formula & space group & functional & result \\
\hline
Ti$_{8}$In$_{2}$Sb & #12 & r²SCAN & absolute value of eQV_zz/h at the antimony nucleus 57.7 MHz; position of the highest-frequency peak in the antimony NQR spectrum 16.0 MHz \\
CsNaWS$_{4}$ & #11 & r2SCAN+rVV10 shifted to the HSE06 gap & direct absorption edge (α = 1 μm⁻¹) 2.95 eV; calculated offset of the absorption onset above the band gap 0.29 eV; direct absorption edge (α = 10 μm⁻¹) 3.08 eV; α$_{dir}$(589 nm) 0.00 per μm; ideal solar cell efficiency for a 0.5 μm thick absorber with direct absorption only 4.8 % \\